Computed values

[PBE] Sr₂TiSnO₆ (Fm3̄m), at 1.5 GPa: theoretical bandgap energy = 3.1 eV
[revPBE+D3(BJ)] CaGe₂O₅ (P1̄): theoretical bandgap energy = 2.4 eV
[optB88-vdW] In₃Na₅O₄ (I4/mmm): theoretical bandgap energy = 0.0 eV
[PBEsol] WMoO₆, free-standing 2D crystal: theoretical bandgap energy = 1.2 eV